pristine Ru(0001), reaction [CH3S]* + Hf(NMe2)4 → NMe2* + [CH3S]Hf(NMe2)3 (Hf(NMe2)4 = tetrakis(dimethylamido)hafnium) at a full inhibitor layer of methanethiol (bound by MeSH → CH3S* + ½ H2; 6.3 per nm²), less one molecule per cell,, lateral cell area: 1.57 nm² | r2SCAN+rVV10 (remark: not checked against measurements) | reaction energy to the fully separated products, referenced to the separated reactants: 1.55 eV